{"compound": "amorphous InGaZnO4", "system": "Ga atom (bonded to 4 O; 3.88 Å from the defect) at interstitial H (charge -1; as a hydroxyl; nearest metals Ga at 2.4 Å, Ga at 2.6 Å, Zn at 2.9 Å, In at 2.9 Å and Zn at 3.0 Å)", "method": "r²SCAN", "remark": "such values missed their lab check; a learned potential made the glass; it may ionize in a larger cell; metals trap two of the electrons, and in HSE06 such forms are almost never as stable as charge +1; includes a lasting rearrangement of the glass", "⁷¹Ga NMR quadrupolar coupling parameter C_Q [MHz]": -16.1, "asymmetry parameter η of the electric field gradient tensor": 0.35}